Calculated properties

H2(a) → 2 H(a) over Mo(110) predosed with Cl to 5.3 atoms/nm² (1.12 nm² cell) was studied in optB88-vdW//rev-vdW-DF2 (remark: the same calculation in rev-vdW-DF2 missed its lab check on clean surfaces' barriers), where its barrier height from the adsorbed reactant to the transition state equals 0.10 eV, its reverse reaction barrier with respect to separately adsorbed products equals 1.05 eV, its transition-state level on the energy profile, with the gas-phase reactant as zero equals -0.01 eV and its ΔΔE_TS (covered − clean, each vs. gas phase) equals 0.25 eV. Within r²SCAN+rVV10//rev-vdW-DF2, the reaction BH2OC(CH3)(CHC(CH3)(O))* → BHOC(CH3)(CHC(CH3)(O))* + H* on Ru(0001) (remark: the same calculation in rev-vdW-DF2 missed its lab check) is found to have a barrier height from the adsorbed reactant to the transition state of 0.03 eV and a transition-state level on the energy profile, with the gas-phase reactant as zero of -3.26 eV.